{"compound": "CoSi2 grown by thermal ALD on Co/Si-terminated CoSi2(110) with sequential pulses of Co(Me-AMD)2 and then SiH3CH3", "system": "doses: 10 Pa for 2 s then 100 Pa for 10 s, with 5 s purges, Me-amd: N,N'-dimethylacetamidinate", "method": "a mean-field microkinetic model on rev-vdW-DF2 (worse than guessing on published processes)", "remark": "this model missed its lab check; the model has no sink for the precursor's carbon, so any that stays limits growth; no growth of CoSi2, with solid C favoured; that may be false, as this functional puts deposition too far uphill", "net number of Co atoms deposited per unit area per cycle at 100 °C [atoms/nm²]": 0.0083, "net number of Si atoms deposited per unit area per cycle at 100 °C [atoms/nm²]": 0.00, "net number of Co atoms deposited per unit area per cycle at 200 °C [atoms/nm²]": 0.026, "net number of Si atoms deposited per unit area per cycle at 200 °C [atoms/nm²]": 0.052, "net number of Co atoms deposited per unit area per cycle at 300 °C [atoms/nm²]": 0.00, "net number of Si atoms deposited per unit area per cycle at 300 °C [atoms/nm²]": 0.0089}